DFT results

[DFT-PBE] orthorhombic TiMo2CrB4 (space group Amm2, #38), neutral N in an interstitial position, 24-atom cell: density of states within about 0.4 eV of the Fermi energy = 0.501 states/eV per atom, spin polarization near the Fermi level = 4.43 %, total spin magnetic moment of the cell = 0.592 μB, maximum local spin moment = 0.372 μB
[PET-OMAD-S (machine-learned potential)] In3Sn (space group I4/mmm) (remark: doubtful: the cell and its end members may not have kept one structure): mixing energy relative to In and Sn in the I4/mmm structure = 4.415 meV atom⁻¹
[DFT-PBE] tetragonal ordered Sc0.5In0.5N (space group P4/mmm, #123): atomic volume = 12.5 A^3/atom
[AM05] rhombohedral CdHfO3 (cadmium hafnate) (space group R3c, #161), neutral Cd vacancy, 70-atom cell (remark: doubtful: the moment doesn't fit the electron count, so bands are partly filled on this k-mesh): computed largest energy gap near the Fermi level = 2.681 eV, computed energy separation between the highest filled and lowest empty states = 0.000 eV